DFT results

Formula	Space group	Case	Functional	Specific surface energy [J m-2]
Co2RhSc3 (110)	P4/mmm	thickness t = 8.8 Å	DFT (PBEsol)	1.9
HKS (100)	Cmcm	thickness t = 9.3 Å	r2SCAN meta-GGA	0.2